Computed values

Formula, Case, Method, Remark, Harmonic vibrational wavenumber ν̃ [cm⁻¹], Anharmonic vibrational frequency in the Morse approximation [cm⁻¹], Harmonic frequency with H replaced by D [cm⁻¹]
"SiO2 (amorphous, surface OH: 4.1 nm⁻²)", "band of the symmetric C-H stretch of CH2 bonded to two C (mixed with the symmetric C-H stretch of CH3 bonded to C; one mode per cell) at the reacting site before the step O-H* + O-Si(nPr)Cl2* → (O)2Si(nPr)Cl* + HCl (earlier: Si(nPr)Cl3 binds at O-H and loses Cl as HCl), A_cell = 1.5 nm²", r²SCAN+rVV10, "such values missed their lab check in r2SCAN+rVV10; one small patch, and a learned potential made the glass", 3015, 2886, 2196